Simulation summary

When orthorhombic ZnVO3 (Cmcm, no. 63) is calculated with PBEsol (remark: without LO-TO splitting), the highest optical phonon frequency at Γ is 969 cm⁻¹.

When K2NiF4-type Ca2SiO4 (I4/mmm) is calculated with PBEsol (remark: without LO-TO splitting), the highest optical phonon frequency at Γ is 738 cm⁻¹.

We ran PBEsol on monoclinic Li2YLuSeS3 (Pm, no. 6) (remark: without LO-TO splitting) and found that its highest optical phonon frequency at Γ is 297 cm⁻¹.

We ran PET-MAD-S 1.6 (machine-learned potential) on tetragonal B3N2P (I-4m2, no. 119) (remark: without LO-TO splitting) and found that its highest optical phonon frequency at Γ is 1052 cm⁻¹.